With r2SCAN+rVV10 on r2SCAN geometries, we obtain for an extra Rh atom in amorphous Hf2Si2O5N2 (charge +1, Fermi level at mid-gap, mean over cells' lowest sites) (remark: not checked against measurements; a learned potential made the glass) a solution energy with bulk rhodium as the reference state of 1.94 eV and an E_sol (ref. free Rh atom) of -3.85 eV.
Calculations on the reaction TiCl4* → TiCl3* + Cl* on Si-terminated C54-TiSi2(111) precovered with 8.8 CH3 per nm² (1.36 nm² cell) with harmonic transition-state theory on rev-vdW-DF2 (remark: this method missed its lab check on clean surfaces' barriers; the surface itself rearranges; an adsorbed state may be short-lived; may include a further rebuilding of the surface; may be too fast, as any rise to the separated fragments isn't counted) yield a log10 of the rate constant of the forward reaction in s⁻¹ at 200 °C of -5.2, a log10 of the rate constant of the forward reaction in s⁻¹ at 300 °C of -2.2 and a log10 of the rate constant of the forward reaction in s⁻¹ at 400 °C of 0.0.
Calculations on an O atom (bonded to 4 Zn; to 5 Zn without the defect; 2.99 Å from the defect) at interstitial H (charge +1; as a hydroxyl; nearest metals Zn at 2.4 Å, Zn at 2.5 Å, Zn at 2.6 Å, Zn at 2.8 Å and Zn at 2.8 Å) in a-GaZnO (Ga:Zn = 1:5) with HSE06 on r2SCAN geometries (remark: such values missed their lab check; a learned potential made the glass) yield a C_Q (e²qQ/h) of ¹⁷O of 2.79 MHz.
With DFT (r2SCAN), we obtain for an O vacancy near the interface of GeO2 on Ge(001) (2.1 Å into the amorphous GeO2 from interface 1, total charge +1, reaction: Ge-H-Ge → Ge-Ge + H on a nearby anion) (remark: one path at one site in one model; not checked against measurements) a barrier for the forward reaction of 1.32 eV.
Calculations on Rh on Ga's site in wurtzite GaN (P63mc) (charge -1, spin 3/2, about C3v symmetry, nucleus: Ga with 4 N at 1.93 to 1.95 Å, 6.38 Å from the atom with the most spin, mean of 6 alike) with hybrid DFT (HSE06) (remark: the sign means little, as η is near 1) yield a CQ(⁶⁹Ga) of -3.90 MHz and an EFG asymmetry parameter η of 0.99.
With DD-PBE0 on HSE06 geometries, we obtain for an O–N defect pair (O(As)–N(As)) in ZB gallium arsenide (charge 0, spin 1/2, about Cs symmetry, nucleus: As with 4 Ga at 2.45 to 2.48 Å, 5.65 Å from the atom with the most spin) (remark: this charge is never the stable one; the isotropic part lacks core polarization) a ⁷⁵As isotropic hfcc of 29.2 MHz and a ⁷⁵As anisotropic hyperfine constant b (A∥ = a + 2b) of 5.87 MHz.
Calculations on a C atom (in C5H5MgO3; bonded to H and 2 C; C-C 1.34 to 1.49 Å) of the adsorbed product of the step O-Mg(C5H5)* + O3 → O-Mg(C5H5O3)* (earlier: MgCp2 binds at O-H and loses Cp as CpH) on α-cristobalite SiO2(101) with 4.9 single silanols per nm² (coverage 0.61 per nm²) with HSE06 ΔSCF on r2SCAN+rVV10 geometries (remark: not checked against measurements; the product may have lower forms) yield a C 1s core-level shift with respect to C bound to H, 2 C and Mg in gas-phase magnesocene of -1.36 eV.
With B3LYP-D4/C-PCM, we obtain for the fifth intermediate in the aqueous cleavage of the Si-N bond of Si(NH2)F2-NHSiH3 (a cluster model of silicon nitride) by water (helped by NH3) (3 further explicit waters, etchant at 1 mol/L, associative path; at this point: adduct) a length of the Si–N bond to the leaving group of 1.957 Å.
Calculations on an S atom (bonded to H and C, and to Zn of the surface) of intact adsorbed EtSH on bare zinc-blende ZnS(110) (coverage 0.82 per nm²) with HSE06 ΔSCF on r2SCAN+rVV10 geometries (remark: its lab check passed, but had no case like this) yield a S 2p3/2 core ionization energy (relative to the vacuum level of the surface with no adsorbate, calibrated using one experimental peak) of 169.17 eV and a S 2p3/2 binding energy shift relative to the substrate peak of 2.12 eV.
With rev-vdW-DF2//r2SCAN+rVV10, we obtain for initially bare amorphous Al2O3, after adsorbing 0.9 HBr per nm² (1.11 nm² cell) (remark: a rebuilt layer, which a real surface needn't reach; one patch of a glass that a learned potential made) a ΔE_vac vs. the unmodified surface (referenced to the potential deep in the slab) of 0.27 eV.
Calculations on a surface O atom (bonded to 2 Ti, and to Hf of the adsorbate; 1.1 Å below the adsorbate-free surface's top heavy atom) beside intact adsorbed Hf(OMe)4 on hydroxylated anatase TiO2(001), with 4.7 terminal OH per nm² (coverage 0.78 per nm²) with r2SCAN+rVV10 (remark: the real surface's full reconstruction is left out) yield a d_min(O–Ti) of 1.83 Å, a d_max(O–Ti) of 2.03 Å and a substrate–adsorbate bond distance d(O–Hf) of 2.12 Å.
Calculations on the reaction In-O + H2 → In-H + H-O of one molecule with one In-O bond in In2O3 with an amorphous structure (a single bond of length 2.13 Å selected for low TS energy, target In bound to 5 O, departing O bound to 4 In at 102°, 112° and 141° from the bond) with r2SCAN on r2SCAN+rVV10 geometries (remark: not checked against measurements; a learned potential made the glass; other bonds change too; the search is unsure in glasses with a metal; includes a lasting rearrangement of the glass) yield an initial-state energy (molecule next to the bond) referenced to the free gas and the bare glass of 0.93 eV.
With r2SCAN+rVV10//rev-vdW-DF2, we obtain for an adlayer of Me-amd on Al/Cu-terminated θ-CuAl2(101) (1.88 nm² cell, Me-amd: N,N'-dimethylacetamidinate) (remark: not checked against measurements) a mean formation energy per adsorbate at 0.5 per nm², referenced to CH4(g), NH3(g) and H2(g) of 3.35 eV, a mean formation energy per adsorbate at 1.1 per nm², referenced to CH4(g), NH3(g) and H2(g) of 3.37 eV, a mean formation energy per adsorbate at 2.1 per nm², referenced to CH4(g), NH3(g) and H2(g) of 3.44 eV, a mean formation energy per adsorbate at 2.7 per nm², referenced to CH4(g), NH3(g) and H2(g) of 3.55 eV and a mean formation energy per adsorbate at 3.2 per nm², referenced to CH4(g), NH3(g) and H2(g) of 3.64 eV.
Calculations on Hf_Al near the a-HfO2/a-Al2O3 interface (0.4 Å into the amorphous Al2O3 from interface 1, at a site bonded to 5 O, Fermi level at the VBM of amorphous HfO2, against hcp Hf and fcc Al) with hybrid DFT (HSE06) (remark: one site in one model; not converged with the cell's size; a hybrid's energy for a metal is a doubtful reference; not checked against measurements) yield an E_form(q = +1) of -3.26 eV, an E_form(q = 0) of 1.20 eV and an E_form(q = -1) of 5.70 eV.
Calculations on interstitial Sb (Sb(i)) diffusion in Mo2C (dimolybdenum carbide) (Pbcn, #60) (a < c < b) with DFT (r2SCAN) yield a Bader charge on Sb at the saddle point of 0.06 e, a Sb magnetic moment at the saddle point of 0 μ_B, a V_rel (saddle point) of 22.8 Å3, a nearest antimony-molybdenum distance at the transition state of 2.40 Å and a nearest antimony-carbon distance at the transition state of 2.78 Å.
Calculations on a vacancy–Cl defect pair (V(Si)–Cl(C)) in 4H-silicon carbide (P63mc, #186) (hk configuration, C(h) and Si(k) sites, total magnetic moment 2 μ_B for q = +1 and 1 μ_B for q = 0) with hybrid DFT (HSE06) (remark: the spin is unsure; such values missed their lab check) yield an emission FWHM at 0 K for hole capture in charge state 0 of 0.36 eV.